non-crystalline In–Ga–Zn oxide with [In]:[Ga]:[Zn] = 5:1:3, O atom (bonded to 1 In and 3 Zn; 3.98 Å from the defect) at interstitial H (charge -1; as a hydroxyl; nearest metals In at 2.5 Å, In at 2.5 Å, Zn at 2.5 Å, In at 2.6 Å and In at 2.7 Å) by LAK on r2SCAN geometries (remark: such values missed their lab check; a learned potential made the glass; it may ionize in a larger cell; metals trap two of the electrons, and in HSE06 such forms are almost never as stable as charge +1; includes a lasting rearrangement of the glass) -> quadrupole coupling C_Q of ¹⁷O 1.96 MHz
O_i near the o-Hf0.5Zr0.5O2(100)/a-SiO2 interface, located 0.8 Å inside the amorphous SiO2 layer from interface 2, coordinated by 1 O + 1 Si at charge +2 and by 1 Hf + 2 Si at charge -2 by HSE06 hybrid DFT (remark: one site in one model; not converged with the cell's size; this method missed its lab check; includes rebonding) -> mass-weighted displacement ΔQ between the charge states (0/-2) 14.7 amu^½ Å
added hydrogen atom in amorphous Ru70Ta30, one cell, migration-limiting saddle on the easiest endless route, neighbours Ru 1.74 Å, Ta 2.07 Å, Ta 2.15 Å, Ta 2.49 Å, zero-point energy not included by PBEsol on rescaled r2SCAN geometries (remark: the same calculation in r2SCAN missed its lab check on diffusion barriers; for H in metallic glasses such barriers are mostly above the measured ones; a learned potential made the glass) -> activation energy of permeation (per atom, from H2 gas) 0.09 eV, activation energy of diffusion 0.50 eV
interstitial S at the asymmetric 52.2° grain boundary (3 -4 0)/(2 -11 10) (Σ75) in bcc Mo, site ranked 49 of 93 from the most stable by a learned potential, 0.67 solute atoms per nm² by LAK + Landauer transport (remark: the same calculation in r2SCAN missed its lab check on pure metals' clean boundaries) -> specific resistance added to the clean boundary's 0.050 fΩ m², specific resistance 1.05 fΩ m², mean electron reflection probability (incident from the (3 -4 0) grain) 54.7 %, mean electron reflection probability (incident from the (2 -11 10) grain) 54.0 %, Landauer conductance per area 0.5185 ×10¹⁵ S/m²
hydroxylated α-Al2O3(0001), with 15.3 bridging OH per nm², reaction O-Zr(NMe2)3* + H2O → O-Zr(NMe2)2(OH)* + HNMe2 (co-reactant's ligand exchange; following O-H* + Zr(NMe2)4 → O-Zr(NMe2)3* + HNMe2; the grafted Zr is bonded to one O and two OH of the surface), 1.37 nm² cell by HSE06-D3(BJ)//r2SCAN+rVV10 (remark: not checked against measurements) -> adsorption energy before reaction (negative if bound) -0.68 eV, reaction energy (from the separated reactants to the separated products) -0.44 eV, reaction energy (from the separated reactants to the separated products, at the best site found) -0.77 eV, reaction energy (from the separated reactants to the adsorbed products, before desorption) -0.65 eV, desorption energy of the gaseous product 0.21 eV
TaTiN2 (space group I4_1/amd, tetragonal), fluorine trapped by the titanium vacancy, F with 6 N, 2 Ta, 1 Ti neighbours, energy includes forming the Ti vacancy, F source HF with H2 as by-product, removed Ti to the pure element by RPBE on rescaled r2SCAN geometries (remark: not checked against measurements; the real crystal is probably full of vacancies, unlike this ideal one) -> solution energy (without zero-point energy) 4.15 eV, solution energy (with zero-point energy from r2SCAN) 4.12 eV
niobium nitride (space group P-6m2, hexagonal), added Cd atom, kick-out configuration on an Nb site by r2SCAN meta-GGA (remark: a structure wasn't relaxed in its final electronic state) -> Bader charge of Cd 0.34 e, magnetic moment of Cd 0 μB, relaxation volume 29.8 Å³, shortest Cd-N distance 2.15 Å, shortest Cd-Nb distance 2.29 Å
WC (space group P-6m2), Ta migration by the vacancy mechanism, on W's site, paired with a vacancy of W by r2SCAN meta-GGA (remark: not checked against measurements) -> solute-vacancy binding energy (positive if they attract) 0.30 eV
titanium aluminide (space group P4/mmm, tetragonal), L1_0, shear on (110) along [1-10] with the remaining stress components relaxed to zero by DFT (PBEsol) (remark: not checked against measurements) -> engineering shear strain at the peak stress 22.4 %
(Be, Zr)-codoped w-AlN with Be on 12.5% and Zr on 12.5% of cation sites, stress-free, single Al36Be6Zr6N48 special quasirandom structure, collective polarization reversal through the hexagonal-BN-like intermediate by DFT-LDA (remark: the same calculation in r2SCAN+rVV10 missed its lab check; real films switch at far lower fields) -> intrinsic coercive field from the path's steepest slope (forward) 17.2 MV/cm, intrinsic coercive field from the path's steepest slope (backward) 17.3 MV/cm
polar orthorhombic (Pca21) Hf0.5Zr0.5O2 with Gd on 12.5% of the cation sites and F on 6.25% of the anion sites, stress-free, one quasi-random Hf14Zr14Gd4O60F4 cell, uniform polarization reversal with the polar and spacer layers swapping roles by r2SCAN+rVV10 (remark: 4f levels left out) -> volume per cation site (at the transition state) 34.73 Å³, calculated band gap (at the transition state) 4.58 eV
clean (111) surface of copper, C atom (in C10H14CuO4; bonded to O and 2 C; one of 4 alike) of the adsorbed product of the step Cu(acac)2 → Cu(acac)* + acac*, surface coverage 1.14 nm⁻² by RPBE ΔSCF on r2SCAN+rVV10 geometries (remark: its lab check passed, but had no case like this; the product may have lower forms) -> core-level C 1s binding energy (from the Fermi level, calibrated to one measured line) 285.73 eV
bare TiC(100), ordered monolayer of the thiol C12H26S (R-SH → RS* + ½ H2, R = dodecyl), 3.57 molecules per nm², 1 per cell by rev-vdW-DF2 (remark: this kind of calculation missed its lab check) -> monolayer thickness (from the uncoated surface's top atom to the molecules', not counting H) 10.9 Å
Cl-modified MgO(100) (O → 2 Cl, 0.7 per nm²), initially bare, recoil ejection of Mg from the surface, outward kick perpendicular to the surface on the Mg atom (4 Mg-O plus 1 Mg-Cl surface bonds, 2.45 Å below the top atom), 1.41 nm² supercell at 0 K, one trajectory after 12.66 eV recoil by r2SCAN molecular dynamics -> gain in potential energy (at 52.71 fs) 9.61 eV, gain in potential energy (at 67.03 fs) 10.33 eV, gain in potential energy (at 80.79 fs) 10.75 eV
HZO (space group Pc, monoclinic), W_Hf-Al_Hf associate, polar orthorhombic phase, Hf and Zr in alternate (001) planes, charge +1, atom: Al with 6 O at 1.89 to 2.14 Å, part of the defect by r2SCAN meta-GGA -> Bader charge of Al (ground state) 2.52 e
clean monoclinic HfO2(001) slab, surface O atom (bonded to 2 Hf, and to Al of the adsorbate; level with the adsorbate-free surface's top heavy atom) beside intact adsorbed AlEt3, surface coverage 0.95 nm⁻² by HSE06 ΔSCF on r2SCAN+rVV10 geometries (remark: its lab check passed, but had no case like this; the surface is metastable, as it has a lower form; at best metastable, as a reacted form is lower) -> core-level O 1s binding energy (from the vacuum level of the adsorbate-free surface, calibrated to one measured line) 535.93 eV, core-level O 1s binding-energy shift (relative to the substrate's own line) -0.12 eV
the gas-phase ligand exchange GeH4 + Al(CH3)2Cl → GeH3Cl + AlH(CH3)2 by PW6B95-D3(BJ)//ωB97X-D3(BJ) (remark: not checked against measurements) -> reaction enthalpy at 298 K 105.9 kJ/mol
NiCp adsorbed on Al-terminated Ni2Al3(10-11) by r2SCAN+rVV10//rev-vdW-DF2 (remark: the same calculation in rev-vdW-DF2 missed its lab check) -> formation energy (against Ni(s), CH4(g) and H2(g)) 4.11 eV
Al3Ru2 (space group I4/mmm, tetragonal), Ru randomly substituted for Al, 20% Al-site defects, equivalent to 12.0 in every 100 lattice sites, spins initialized ferromagnetically by DFT (PBEsol) (remark: a cell changed shape, which a film might not allow) -> density 8.06 g/cm³, volume change from the perfect crystal with as many sites (uncertain by 0.5 points or more) 0.2 %
amorphous In-Ga-Zn oxide (In:Ga:Zn = 1:3:6), Zn atom (neighbours O at 1.93, 1.95, 2.02, 2.25 and 2.32 Å; nearest metal Ga at 2.99 Å; 5.19 Å from the defect) at an O vacancy holding one H (charge 0; as H on metal; the missing O was bonded to 2 Ga and 2 Zn; nearest metals Ga at 1.8 Å, Ga at 2.1 Å, Zn at 2.5 Å, Zn at 2.9 Å and Zn at 2.9 Å) by LAK on r2SCAN geometries (remark: not checked against measurements; a learned potential made the glass; the isotropic part lacks core polarization; this form is never the stable one in HSE06) -> isotropic ⁶⁷Zn hyperfine coupling 15.0 MHz, principal ⁶⁷Zn hyperfine value (smallest in size) 14.2 MHz, principal ⁶⁷Zn hyperfine value (middle in size) 14.4 MHz, principal ⁶⁷Zn hyperfine value (largest in size) 16.3 MHz
surface reaction NH3(ads) + I(ads) → NH2(ads) + HI(ads) on Si/Ti-terminated Ti5Si3(0001) by harmonic transition-state theory on RPBE//rev-vdW-DF2 (remark: the program warned about an electronic state; the saddle has no imaginary mode on a rigid slab; the barrier may be too low, as DFT didn't follow the whole path; a much lower path may exist) -> log10 of the forward rate constant in s⁻¹ (200 °C, per site at unit coverages) -11.5, log10 of the forward rate constant in s⁻¹ (300 °C, per site at unit coverages) -7.3, log10 of the forward rate constant in s⁻¹ (400 °C, per site at unit coverages) -4.4, log10 of the backward rate constant in s⁻¹ (300 °C, per site at unit coverages) 8.4
interstitial H in amorphous In-Y oxide (In:Y = 5:1), 12 sampled sites that can trap electrons, Fermi level at the conduction band minimum by HISS (remark: a learned potential made the glass; not checked against measurements) -> share of sites whose stable charge is +1 92 %, share of sites whose stable charge is -1 8 %
surface reaction Ir(cyclo[CCHCHCHCH])(CO)2_ads → Ir(CO)2_ads + cyclo[CCHCHCHCH]_ads on Ir(111) by harmonic transition-state theory on RPBE//rev-vdW-DF2 (remark: an adsorbate's ring lies on the surface, and has nearly left its metal) -> log10 of the forward rate constant in s⁻¹ (200 °C) 7.0, log10 of the forward rate constant in s⁻¹ (300 °C) 8.2, log10 of the forward rate constant in s⁻¹ (400 °C) 9.0
aluminum nitride, H_i-Li_Al associate, charge 0, spin 1/2, about Cs symmetry, nucleus: H with 1 N at 1.01 Å and 1 Li at 1.83 Å, part of the defect, 2.77 Å from the atom with the most spin by DD-PBE0 on HSE06 geometries -> isotropic ¹H hyperfine coupling a 0.96 MHz, axial ¹H hyperfine coupling b (A∥ = a + 2b) 3.54 MHz, net spin on the atom (in its Voronoi cell) 0.004 electrons